| formula | system | method | shortest nonbonded Cl···Si distance between adsorbate Cl and surface Si [angstrom] | largest Si-Cl bond length change upon adsorption [angstrom] |
|---|---|---|---|---|
| SiMe3Cl adsorbed on Si(100)-(2×1), with one F on each dimer atom | molecular adsorption, coverage 0.85 nm⁻² | r2SCAN+rVV10 | 3.29 | 0.047 |